DFT results

Calculations on Ni2FePdO6 in R3 with r²SCAN+U yield a magnetic moment on the iron atom of 3.92 Bohr magnetons and a magnetic moment on the palladium atom of 0.04 Bohr magnetons.

With r²SCAN+rVV10, we obtain for trigonal Zr2USe6 in #162 a ΔE to next VB (same spin) of 0.57 eV.